Calculations on the $\mathrm{Y_{Al}}$–$\mathrm{Ca_{Al}}$ center in w-aluminum nitride (charge +1, spin 1, about Cs symmetry, nucleus: Al with 4 N at 1.85 to 1.90 Å, 1.9 Å from the atom with the most spin, mean of 2 alike) with PBEsol on HSE06 geometries (remark: the isotropic part lacks core polarization) yield a ²⁷Al isotropic hyperfine coupling constant of -9.48 MHz and a b(²⁷Al) = (A$_{∥}$ − A$_{iso}$)/2 of 0.22 MHz.